First-principles data

tetragonal CuGaI4 (space group I-4), holes by HSE06 + SOC → Seebeck coefficient at 900 K (doping 1e+18 per cm³) 701 μV/K, Seebeck coefficient at 900 K (doping 1e+19 per cm³) 503 μV/K, Seebeck coefficient at 900 K (doping 1e+20 per cm³) 308 μV/K, Seebeck coefficient at 900 K (doping 1e+21 per cm³) 132 μV/K
orthorhombic Ag2HgSI2 (space group Cmc21), negative charge carriers (e⁻) by r2SCAN + SOC → Seebeck coefficient at 900 K (doping 1e+18 per cm³) -474 μV/K, Seebeck coefficient at 900 K (doping 1e+19 per cm³) -280 μV/K, Seebeck coefficient at 900 K (doping 1e+20 per cm³) -113 μV/K
orthorhombic NbO(PO4) (space group Pna21), negative charge carriers (e⁻) by r2SCAN + SOC → Seebeck coefficient at 900 K (doping 1e+18 per cm³) -737 μV/K, Seebeck coefficient at 900 K (doping 1e+19 per cm³) -539 μV/K, Seebeck coefficient at 900 K (doping 1e+20 per cm³) -339 μV/K, Seebeck coefficient at 900 K (doping 1e+21 per cm³) -131 μV/K
monoclinic Cu2Ga2TeS3 (space group C2), holes by r2SCAN + SOC (remark: The undoped crystal's own electrons and holes change the coefficient by 10 μV/K or more up to 10¹⁸ per cm³ at 900 K, and the second set's often at heavier doping and lower temperature too. Those values hang on the gap, and on giving electrons and holes the same relaxation time. r2SCAN usually makes a gap too narrow. HSE06 gives these bands a gap of 1.74 eV) → Seebeck coefficient at 900 K (doping 1e+18 per cm³) 651 μV/K, Seebeck coefficient at 900 K (doping 1e+19 per cm³) 536 μV/K, Seebeck coefficient at 900 K (doping 1e+20 per cm³) 344 μV/K, Seebeck coefficient at 900 K (doping 1e+21 per cm³) 176 μV/K
triclinic ordered Sb2Se0.75S2.25 (space group P-1), holes by HSE → Seebeck coefficient at 900 K (doping 1e+18 per cm³) 725 μV/K, Seebeck coefficient at 900 K (doping 1e+19 per cm³) 527 μV/K, Seebeck coefficient at 900 K (doping 1e+20 per cm³) 330 μV/K, Seebeck coefficient at 900 K (doping 1e+21 per cm³) 144 μV/K
orthorhombic K2AgSb (space group Cmcm), negative charge carriers (e⁻) by HSE06 + SOC → Seebeck coefficient at 900 K (doping 1e+18 per cm³) -568 μV/K, Seebeck coefficient at 900 K (doping 1e+19 per cm³) -372 μV/K, Seebeck coefficient at 900 K (doping 1e+20 per cm³) -197 μV/K, Seebeck coefficient at 900 K (doping 1e+21 per cm³) -107 μV/K
monoclinic ordered Mg0.75Zn0.25O (space group Cm), holes by HSE06 + SOC → Seebeck coefficient at 900 K (doping 1e+18 per cm³) 842 μV/K, Seebeck coefficient at 900 K (doping 1e+19 per cm³) 644 μV/K, Seebeck coefficient at 900 K (doping 1e+20 per cm³) 446 μV/K, Seebeck coefficient at 900 K (doping 1e+21 per cm³) 253 μV/K
rhombohedral InP3 (space group R-3m), negative charge carriers (e⁻) by HSE06 + SOC → Seebeck coefficient at 900 K (doping 1e+18 per cm³) 19 μV/K, Seebeck coefficient at 900 K (doping 1e+19 per cm³) 19 μV/K, Seebeck coefficient at 900 K (doping 1e+20 per cm³) 11 μV/K, Seebeck coefficient at 900 K (doping 1e+21 per cm³) -28 μV/K
tetragonal Sr2CaPN (space group P4/mmm), negative charge carriers (e⁻) by r2SCAN + SOC (remark: The undoped crystal's own electrons and holes change the coefficient by 10 μV/K or more up to 10¹⁸ per cm³ at 900 K, and the second set's often at heavier doping and lower temperature too. Those values hang on the gap, and on giving electrons and holes the same relaxation time. r2SCAN usually makes a gap too narrow. HSE06 gives these bands a gap of 1.06 eV) → Seebeck coefficient at 900 K (doping 1e+18 per cm³) -310 μV/K, Seebeck coefficient at 900 K (doping 1e+19 per cm³) -310 μV/K, Seebeck coefficient at 900 K (doping 1e+20 per cm³) -162 μV/K
Cu2O (space group P21/m), holes by r2SCAN + SOC (remark: The undoped crystal's own electrons and holes change the coefficient by 10 μV/K or more up to 10²⁰ per cm³ at 300 K, up to 10²⁰ at 600 K and up to 10²¹ at 900 K, and the second set's often at heavier doping and lower temperature too. Those values, of which some even have their sign reversed, hang on the overlap, and on giving electrons and holes the same relaxation time. r2SCAN can close a real gap. HSE06 gives these bands a gap of 0.35 eV) → Seebeck coefficient at 900 K (doping 1e+18 per cm³) -12 μV/K, Seebeck coefficient at 900 K (doping 1e+19 per cm³) -9 μV/K, Seebeck coefficient at 900 K (doping 1e+20 per cm³) 20 μV/K, Seebeck coefficient at 900 K (doping 1e+21 per cm³) 99 μV/K
PrP (space group Fm-3m), holes by r2SCAN + SOC (remark: The undoped crystal's own electrons and holes change the coefficient by 10 μV/K or more up to 10²⁰ per cm³ at 300 K, up to 10²¹ at 600 K and up to 10²¹ at 900 K, and the second set's often at heavier doping and lower temperature too. Those values, of which some even have their sign reversed, hang on the overlap, and on giving electrons and holes the same relaxation time. r2SCAN can close a real gap. In the DFT code and without spin-orbit coupling, HSE06 gives these bands no gap) → Seebeck coefficient at 900 K (doping 1e+18 per cm³) -9 μV/K, Seebeck coefficient at 900 K (doping 1e+19 per cm³) -8 μV/K, Seebeck coefficient at 900 K (doping 1e+20 per cm³) 1 μV/K, Seebeck coefficient at 900 K (doping 1e+21 per cm³) 70 μV/K
antiperovskite Rb3AuO, negative charge carriers (e⁻) by r2SCAN + SOC (remark: The undoped crystal's own electrons and holes change the coefficient by 10 μV/K or more up to 10¹⁸ per cm³ at 300 K, up to 10²⁰ at 600 K and up to 10²⁰ at 900 K, and the second set's often at heavier doping and lower temperature too. Those values hang on the gap, and on giving electrons and holes the same relaxation time. r2SCAN usually makes a gap too narrow. HSE06 gives these bands a gap of 0.94 eV) → Seebeck coefficient at 900 K (doping 1e+18 per cm³) -75 μV/K, Seebeck coefficient at 900 K (doping 1e+19 per cm³) -81 μV/K, Seebeck coefficient at 900 K (doping 1e+20 per cm³) -123 μV/K, Seebeck coefficient at 900 K (doping 1e+21 per cm³) -88 μV/K